* N₃Sc₂Y (C2/m, monoclinic), (100) biaxial strain, ε_∥ = +1%, ε_⊥ = 0: DFT-PBE mean distance to the nearest neighbour 2.306 Å, shortest distance from Sc to its first shell of neighbours 2.291 Å, longest distance from Sc to its first shell of neighbours 2.350 Å